* amorphous SiO2 with 4.1 OH per nm², reaction O-H* + Hf(OiPr)4 → O-Hf(OiPr)3* + iPrOH (Hf(OiPr)4 = tetraisopropoxohafnium) at a full inhibitor layer of bis(dimethylamino)dimethylsilane (bound by SiMe2(NMe2)2 + H* → SiC4H12N* + C2H7N; 2.1 per nm²), 1.45 nm² cell, gas at 10 Pa: transition-state theory on optB88-vdW//r2SCAN+rVV10 (remark: not checked against measurements; an unconfirmed saddle; one patch of a glass that a learned potential made; the slab has a lower form; with estimated vibrations) Arrhenius activation energy of the reaction from the adsorbed state (250 °C) 0.73 eV, log10 of the rate constant of the reaction from the adsorbed state in s⁻¹ (250 °C) 6.0, log10 of the reverse rate constant in s⁻¹ (250 °C) 6.8, log10 of the reaction probability per collision (250 °C) -4.0
* NH<sub>2</sub>/NH-terminated amorphous Si<sub>3</sub>N<sub>4</sub> (4.3 NH<sub>2</sub>/nm², 4.3 NH/nm²), reaction NH2* + CF3COOH → O2CCF3* + NH3, 1.16 nm² supercell, gas pressure 10 Pa: transition-state theory on r2SCAN+rVV10 (remark: this method missed its lab check on sticking probabilities; its edge-sharing tetrahedra may be unusually reactive; one patch of a glass that a learned potential made; the slab has a lower form) Arrhenius activation energy of the reaction from the adsorbed state (250 °C) 0.64 eV, log10 of the prefactor of the reaction from the adsorbed state in s⁻¹ (250 °C) 12.6, log10 of the rate constant of the reaction from the adsorbed state in s⁻¹ (250 °C) 6.4, log10 of the reverse rate constant in s⁻¹ (250 °C) 2.5, log10 of the reaction probability per collision (250 °C) -2.5